Calculated properties

PuLi2Rb3Br9 in P-3m1 was studied in r²SCAN+U, where its energy of formation equals -1.81 eV per atom.
Within r²SCAN+rVV10, K5BrCl4 in R-3m is found to have a volume of 31.2 Å³ per atom.
IrCd2Na3O6 in C2/m was studied in r²SCAN, where its reflectance (450 nm) equals 14 %, its reflectance (550 nm) equals 15 %, its reflectance (633 nm) equals 13 % and its reflectance (650 nm) equals 13 %.
KNaAl2O9As2 in Pnma was studied in r²SCAN, where its mean Bader basin volume (K) equals 20.4 Å³, its mean Bader basin volume (Na) equals 9.1 Å³, its mean Bader basin volume (Al) equals 3.2 Å³, its mean Bader basin volume (As) equals 7.6 Å³ and its mean Bader basin volume (O) equals 15.5 Å³.